Simulation summary

r²SCAN run on O3-NaScO2 finished: volumetric mass density = 3.56 g/cc, energy above the lowest-energy combination of other phases = -195 meV/atom, energy of cohesion = 5.81 eV atom⁻¹
r²SCAN run on Mn2FeAl3 (space group P4/mmm, tetragonal) finished: minimum anti-site pair energy = 0.31 eV
r²SCAN run on Ag18FeN6Se5O18 (space group P3, trigonal) finished: E_form = -0.11 eV atom⁻¹
r²SCAN+U run on Li16Mn7SiTe8O48 (space group R3, rhombohedral) finished: volume per atom = 9.3 Å^3/atom
HSE run on Mg2C2AsP3 (space group C2), no spin finished: theoretical bandgap energy = 0.31 eV
r²SCAN run on Ca4Mg3 (space group R-3), (11-20) surface finished: surface energy = 0.63 J/m^2
r²SCAN run on D019 ZrNi3 (space group P63/mmc) finished: E_form = -0.44 eV atom⁻¹
DD-RSH-CAM, as a correction to r²SCAN+rVV10 run on russellite bismuth tungsten oxide (110) surface finished: depth of the valence band maximum below the vacuum level from DD-RSH-CAM = 7.27 eV, E_vac − E_CBM (DD-RSH-CAM) = 3.50 eV
r²SCAN+rVV10 run on La7Ta3W4O30 (space group R3, rhombohedral) finished: theoretical bandgap energy = 3.83 eV
r²SCAN run on Ag3Al (104) surface (space group P4/nmm, tetragonal) finished: work function φ = 4.36 eV
r²SCAN run on Mg2GaPN4 (space group Pmn21) finished: total magnetic moment per atom = 0.00 μ_B/atom
the study of a defect (r²SCAN, against HSE06's band edges) run on InGa7As8 (space group F-43m, cubic), interstitial Li atom (Li_i) finished: mid-gap defect formation energy in the most favourable chemical-potential limit = 0.36 eV, midgap interstitial formation energy E_form relative to the elemental phase = -0.56 eV
RPBE run on Ti3WC4 (space group R-3m), (01-18) surface finished: ΔE_ads of undissociated H2O at the RPBE level = -0.31 eV
r²SCAN run on SrLaMgRuO6 (space group P2_1, monoclinic) finished: volume per atom = 12.3 Å^3/atom
r²SCAN+rVV10 run on CsK2 (space group P63/mmc), (10-10) surface finished: surface energy = 0.12 J/m^2
r²SCAN run on MgCoNi (space group Imma, orthorhombic) finished: bulk modulus = 128 GPa